| compound | symmetry | case | functional | remark | result |
|---|---|---|---|---|---|
| CuSiO3 | Pmma | Ge-for-O substitution (2-fold site), substituted fraction x = 1/24 | r2SCAN+D3(BJ) | not the ground state | net spin moment of the cell 8 μB; largest spin moment on one atom 0.717 μB |
| CaPdAu | C2/m | - | HSE06 | - | density of states within about 0.4 eV of the Fermi level 0.278 states/eV per atom |
| MnGe4Se5(110) surface | I4 | 12.3 Å thick film | r²SCAN | doubtful: it includes the strain energy of another functional's geometry | surface energy 0.20 J/m² |
| Mn3PtS8 | R-3m | nanosheet, 1L nanosheet | rVV10 | - | net moment 0.75 μB per atom |
| Rb2Sb2Al2O7 | P-3m1 | - | HSE06 | - | theoretical band gap 4.63 eV |
| MnZnFe4O8 | F-43m | neutral F interstitial, 28-atom cell, from the pure elements | PBEsol | - | defect formation energy -0.57 eV |
| La3RuSn | P21/m | (010) surface, 3.6 Å film | r²SCAN | - | theoretical band gap 0.00 eV |
| RhCo3Pt | - | slab cut parallel to the (11-20) plane, thickness of about 8 Å, with substitution of the outermost Rh by Ni | PBEsol | - | net moment 1.27 μB per atom |